According to revPBE, Ca₄STe₃ (space group Pm3̄m, no. 221) (remark: doubtful: it includes the strain energy of another functional's geometry) has an excess enthalpy over a mechanical mixture of Fm3̄m CaS and Fm3̄m CaTe of 74.41 meV/atom.